DFT results

Calculations on 2H-CuGaO2 (P63/mmc, No. 194) with GGA-PBEsol yield a CBM effective mass of 0.48 m0.
With GGA-PBEsol, we obtain for TiPtSi2 (Pmn21) an electronic density of states near the Fermi level (within about 0.4 eV) of 0.404 states/eV per atom.
Calculations on a sheet of ScSbSe2Te with HSE03 (remark: doubtful) yield an EA of 3.98 eV.
With GGA-PBE, we obtain for an atomically thin sheet of PtSeTe (remark: doubtful) an E_vac − E_VBM of 5.70 eV.